Computed values

Compound, Space group, System, Theory, Remark, Result
tetragonal Al4NiIr2Ru, No. 99, "(110) facet, 4.2-Å-thick slab", BLYP, doubtful: it includes the strain energy of another functional's geometry, surface energy 1.60 J/m2
monoclinic Sn2GeSe4, No. 12, -, AM05, -, density of states within about 0.4 eV of the Fermi level 0.348 states/eV per atom
orthorhombic HHgOF, No. 19, "S-on-O substitution, 1 of 8 replaced", r²SCAN+D3(BJ), -, substitution energy 1.10 eV
tetragonal Zn2Rh2Sr, No. 139, "neutral Zn-on-Rh antisite (6-fold site), 30-atom simulation cell", HSE, "doubtful: the average over energy may be far from the value at the Fermi level itself, and can even change the other way", density of states within about 0.4 eV of the Fermi level 0.346 states/eV per atom